DFT results

F8 Ga1 Hg2 Na1 in P2/m was studied in r2SCAN shifted to the HSE06 gap, where its onset of direct absorption at 1 per μm equals 4.65 eV, its theoretical onset above band gap equals 0.78 eV, its onset of direct absorption at 10 per μm equals 5.81 eV, its direct absorption at 589 nm equals 0.00 per μm and its efficiency of an ideal solar cell 0.5 μm thick by direct absorption equals 0.0 %. Within r2SCAN+rVV10, H8 Mn1 N4 S4 Sb2 in C2/c is found to have a formation energy of -0.30 eV/atom. Within r²SCAN, Fe1 Nb1 Ni1 Ru1 in Pmmm is found to have a field gradient Vzz (Nb) of 0.31 ×10²¹ V/m², a field gradient's asymmetry (Nb) of 0.33, a quadrupole coupling size (Nb) of 2.38 MHz, a highest NQR line (Nb) of 0.393 MHz, a field gradient Vzz (Fe) of 4.95 ×10²¹ V/m² and a field gradient's asymmetry (Fe) of 0.98. Within r²SCAN, Ca2ScHfP4 in P2/m is found to have an elastic constant (C44) of 61.0 GPa, an elastic constant (C55) of 59.7 GPa, an elastic constant (C66) of 47.7 GPa, an elastic constant (C15) of -22.1 GPa, an elastic constant (C25) of 22.8 GPa and an elastic constant (C35) of -0.7 GPa. Cl5 Hg1 Pt1 in C2/c was studied in r2SCAN+rVV10, where its states at the Fermi level equals 0.074 per eV per atom. Au1 Ca1 Ga1 In1 in C2/m was studied in r²SCAN, where its electrons per atom (filled shells, Au 5d) equals 9.6, its band centre from the Fermi level (filled shells, Au 5d) equals -5.15 eV, its electrons per atom (filled shells, In 5s) equals 1.3, its band centre from the Fermi level (filled shells, In 5s) equals -5.77 eV, its electrons per atom (filled shells, In 5p) equals 2.5 and its band centre from the Fermi level (filled shells, In 5p) equals -2.96 eV. Cr2 Ru1 Ta3 in P4/mmm was studied in r²SCAN, where its absorption of a small sphere in water (400 to 700 nm) equals 8.5 μm²/μm³ and its absorption of a small sphere in water (700 to 1350 nm) equals 4.1 μm²/μm³. Mn2 S6 Ta9 in P6̄2m was studied in HSE06, where its theoretical band gap equals 0.00 eV.